Computed values

In the lab, Fe2O3 (R-3c) shows a band gap of 2.3 eV (hematite, 298 K, n-type).
Task: estimate the HSE06 with 12% exact exchange result for alpha-Fe2O3 [R-3c] (share: 12).
Answer: energy gap Eg from HSE06 with a mixing parameter of 12% 1.93 eV